Calculated properties

wurtzite aluminium nitride in No. 186, Sb_N, charge +3, spin 3/2, about C3v symmetry, nucleus: Al with 3 N at 1.82 to 1.83 Å and 1 Sb at 2.55 Å, 2.55 Å from the atom with the most spin, mean of 3 alike by DD-PBE0 on HSE06 geometries (remark: the ground state is unsure) => aluminum-27 nuclear quadrupole coupling eQV_zz/h 22.4 MHz, Voronoi spin population of the atom 0.120 electrons